{"compound": "bare (110) face of tungsten", "system": "(cyclopentadienyl)tris(dimethylamido)hafnium adsorbed on a full inhibitor layer of butyl(dimethylamino)dimethylsilane (bound by SiMe2(nBu)(NMe2) → SiC8H20N* + ½ H2; 2.0 per nm²), less one molecule per cell,, 1.48 nm² supercell", "method": "rev-vdW-DF2//r2SCAN+rVV10", "remark": "not checked against measurements; it binds more strongly between the inhibitors", "molecular ΔE_ads (negative for binding) [eV]": -0.82}
{"compound": "amorphous SiO2 with 4.1×10¹⁴ OH/cm²", "system": "bis(ethylcyclopentadienyl)ruthenium adsorbed on a full inhibitor layer of butyltrihydroxysilane (bound by Si(nBu)(OH)3 + H* → SiC4H11O2* + H2O; 2.8 per nm²), 1.45 nm² supercell", "method": "rev-vdW-DF2//r2SCAN+rVV10", "remark": "not checked against measurements; one patch of a glass that a learned potential made; the slab has a lower form", "molecular ΔE_ads (negative for binding) [eV]": -0.77}
{"compound": "amorphous Si3N4 with 4.3 NH2 and 4.3 NH per nm²", "system": "RuO4 adsorbed on a full inhibitor layer of hexafluoroacetylacetone (enol) (bound by Hhfac + NH2* → C5HO2F6* + NH3; 1.7 per nm²), less one molecule per cell,, 1.16 nm² cell", "method": "rev-vdW-DF2//r2SCAN+rVV10", "remark": "not checked against measurements; one patch of a glass that a learned potential made; the slab has a lower form", "molecular ΔE_ads (negative for binding) [eV]": -0.64}
{"compound": "bare TiN(100)", "system": "RuO4 adsorbed on a full inhibitor layer of ethanethiol (bound by EtSH → C2H5S* + ½ H2; 5.0 per nm²), less one molecule per cell,, 1.78 nm² cell", "method": "r2SCAN+rVV10", "remark": "not checked against measurements", "molecular ΔE_ads (negative for binding) [eV]": -6.78}